{"compound": "In₂AlP₃", "space_group": "No. 44", "method": "B3LYP", "calculated minimum direct band gap [eV]": 2.426}